Calculated properties

crystal, space group, case, theory, remark, result
NaCl-type HfC, -, "Mg_Hf defect, 1 in 16", DFT (r2SCAN), -, D(E) averaged from about 0.4 eV below to about 0.4 eV above EF 0.229 states/eV per atom
orthorhombic TaNb2WP4, Pmm2, "N_i^{0} defect, 32-atom cell, from the pure elements", AM05, doubtful: it includes the strain energy of another functional's geometry, defect formation energy 0.97 eV
monoclinic Ga4AlAs5(0 1 0) surface, Cm, 4.0 Å film, r2SCAN+D3(BJ), -, IP 5.60 eV
rhombohedral Mg2Zn3SSe4(11-20) surface, R3m, 8.0 Å film, DFT-PBEsol, -, IP 5.93 eV
InAl2NAs2, I-4m2, -, DFT (r2SCAN), -, computed energy gap between occupied and unoccupied states 0.021 eV
hexagonal Ti4GeC2Bi(11-20) surface, P-6m2, 4.7 Å film, vdW-DF2, -, workfunction 4.22 eV
trigonal Ru4Co7Ni, P3m1, "Pt_Ru defect (site 4 of 4), 8.33% Pt", DFT-PBEsol, -, D(E) averaged from about 0.4 eV below to about 0.4 eV above EF 1.159 states/eV per atom; electron spin polarization in an energy window around EF -18.17 %; net spin magnetisation per cell 29.41 μ_B; largest local spin magnetic moment μ_spin 1.731 μ_B
tetragonal Mn2IrCo2PtGa2, P-4m2, "Ga_Mn^{0} defect, 32-atom cell", DFT-PBEsol, -, D(E) averaged from about 0.4 eV below to about 0.4 eV above EF 0.441 states/eV per atom; electron spin polarization in an energy window around EF 50.60 %; net spin magnetisation per cell 32.32 μ_B; largest local spin magnetic moment μ_spin 3.222 μ_B
tetragonal TiMnIr2Co2Al2, P-4m2, "Ti_Al^{0} defect (site 2 of 2), 32-atom cell", r2SCAN+rVV10, -, D(E) averaged from about 0.4 eV below to about 0.4 eV above EF 0.199 states/eV per atom; electron spin polarization in an energy window around EF 84.20 %; net spin magnetisation per cell 21 μ_B; largest local spin magnetic moment μ_spin 3.482 μ_B
CdHg3ZnSe5, Imm2, "(100) surface, 8.5 Å film", DFT (r2SCAN), -, surface energy σ 0.24 J/m2
LaRuIn5, P4/mmm, "neutral La-on-In antisite (11-fold site), 28-atom cell, from the pure elements", optB88-vdW, doubtful: it includes the strain energy of another functional's geometry, defect formation energy 0.25 eV
tetragonal FeAlGe, P4/nmm, -, DFT-PBEsol, -, lowest optical phonon frequency at Γ (imaginary shown as negative) 150.4 cm^-1
wurtzite ZnTe, -, "Sc_Zn defect, 1 in 18", DFT (LDA), doubtful: it includes the strain energy of another functional's geometry, substitutional energy -0.54 eV
Mg2CuInS4, I-42m, -, DFT (r2SCAN), -, ΔEf -1.15 eV per atom
monoclinic Ti2TaAl9, C2/m, -, DFT-PBEsol, -, V/N 15.6 A^3/atom
Fe3Ge, Pm-3m, "(111) surface, 4.2 Å film", DFT-PBEsol, -, surface energy σ 1.89 J/m2
Fe3CoPt2Ni2, Pmmm, "neutral Ni vacancy (next to 8 Fe and 4 Pt), 32-atom cell", DFT (r2SCAN), -, D(E) averaged from about 0.4 eV below to about 0.4 eV above EF 0.572 states/eV per atom; electron spin polarization in an energy window around EF -55.73 %; net spin magnetisation per cell 52.67 μ_B; largest local spin magnetic moment μ_spin 3.230 μ_B
Zr5Pb3Se, P63/mcm, "neutral Se vacancy, 36-atom cell", DFT (r2SCAN), -, average displacement of first-nearest-neighbor atoms away from the defect site -0.159 Å; maximum atomic displacement in the host lattice 0.222 Å
orthorhombic Sc2Pt2Ga, Immm, "Si_Ga defect, 1 in 6", DFT (r2SCAN), -, substitutional energy 0.03 eV
tetragonal Zn2GaPN4, I-4, -, hybrid DFT (HSE06), -, effective mass of electrons 0.31 m_e
hexagonal La2PdNiSb2, P-6m2, -, DFT-PBEsol, -, D(E) averaged from about 0.2 eV below to about 0.2 eV above EF 0.590 states/eV per atom
Co8Ga, I4/mmm, -, hybrid DFT (HSE06), -, D(E) averaged from about 0.2 eV below to about 0.2 eV above EF 0.391 states/eV per atom; electron spin polarization in an energy window around EF -43.93 %; largest local spin magnetic moment μ_spin 1.880 μ_B
trigonal Cd4HgZn3Se8, P3m1, -, HSE12, -, computed largest gap near EF 1.398 eV; computed energy gap between occupied and unoccupied states 1.398 eV
tetragonal Sr2FeAsO6, I4/m, "Co_Fe defect, 1 in 4", DFT-PBEsol, "not the ground state; doubtful: the moment doesn't fit the electron count, so bands are partly filled on this k-mesh", net spin magnetisation per cell 18.36 μ_B; largest local spin magnetic moment μ_spin 3.764 μ_B